Calculated properties

the Li<sub>3</sub>PO<sub>4</sub>(100) [Pnma]/Cu<sub>3</sub>AsS<sub>4</sub>(110) [Pmn2<sub>1</sub>] heterojunction was studied in r2SCAN+rVV10 with HSE06 band edges, where its valence-band edge of Li<sub>3</sub>PO<sub>4</sub> above that of Cu<sub>3</sub>AsS<sub>4</sub> equals -2.50 eV and its conduction-band edge of Li<sub>3</sub>PO<sub>4</sub> above that of Cu<sub>3</sub>AsS<sub>4</sub> equals 4.49 eV.